Simulation summary

Task: estimate the vdW-DF-cx result for TiSn3S6Te2 (space group P3m1).
Answer: mean density of states in a window of roughly ±0.4 eV centred on E_F 0.315 states/eV per atom

Q: What does DFT-PBEsol give for Ca3BeN2O (space group P4/mmm)?
A: The heat of formation is -1.6 eV per atom.

Task: estimate the hybrid DFT (HSE06) result for BaMgAg2Si (space group I-4m2).
Answer: volume 24 Å3/atom

Q: What does rev-vdW-DF2 give for In3Ga3N5As (space group P3m1)?
A: The mean density of states in a window of roughly ±0.4 eV centred on E_F is 0.169 states/eV per atom.

Task: estimate the DFT (r2SCAN) result for Li5CuO4 (space group C2/m) (biaxially strained by -1% in the (100) plane).
Answer: strain energy 1.007 meV per atom and average of the two in-plane principal stresses (tension taken as positive) -1.740 GPa

Task: estimate the PET-MAD-S 1.6 (machine-learned potential) result for Ga3Al3B2P8 (space group R3m).
Answer: Voigt–Reuss–Hill shear modulus 59.86 GPa, Young's modulus (Voigt–Reuss–Hill average) 148.0 GPa, elastic tensor component C11 174.6 GPa, elastic tensor component C12 53.43 GPa, elastic tensor component C13 42.83 GPa and elastic tensor component C33 216.2 GPa

Task: estimate the DFT (r2SCAN) result for ScBiSe (space group I4/mmm) (remark: doubtful: the k-mesh, or the interpolation on it, may be too coarse).
Answer: mean density of states in a window of roughly ±0.2 eV centred on E_F 0.093 states/eV per atom

Task: estimate the hybrid DFT (HSE06) result for SrMg4Sc (space group F-43m).
Answer: calculated electronic band gap 0.0 eV

Task: estimate the DFT-PBEsol result for CuAgB2S4 (space group I-4).
Answer: low-frequency dielectric constant 10

Q: What does RPA@r2SCAN give for CoNiAl4 (space group P4/mmm)?
A: The mixing energy relative to CoAl2 and NiAl2 in the Fm-3m structure is 0.256 meV per atom.

Task: estimate the hybrid DFT (HSE06) result for ZrRuTe (space group F-43m).
Answer: heat of formation -1.0 eV per atom

Q: What does HLE16 give for BaCdO2 (space group R-3m)?
A: The electron effective mass is 0.39 m_e.

Task: estimate the HISS result for LuCo2Ge2 (space group I4/mmm) (-1.5% uniaxial strain along [001]).
Answer: volume 15 Å3/atom

Task: estimate the DFT-PBEsol result for HfZnAl2 (space group I4/mmm).
Answer: calculated electronic band gap 0.0 eV

Q: What does DFT-PBEsol give for TaNbAsP (space group Pmm2) (biaxially strained by -2% in the (001) plane)?
A: The mean density of states in a window of roughly ±0.2 eV centred on E_F is 0.127 states/eV per atom, the strain energy is 15.79 meV per atom and the average of the two in-plane principal stresses (tension taken as positive) is -7.645 GPa.

Task: estimate the DFT-PBEsol result for Rb2MgCdF6 (space group Fm-3m) (biaxially strained by +2.25% in the (001) plane) (remark: without LO-TO splitting).
Answer: highest Γ-point phonon frequency 471 cm-1